1. Ti3Sn7O20 in No. 65: MPB, on r²SCAN with the gap of HSE06 minimum pitch between two waveguides at 633 nm 966 nm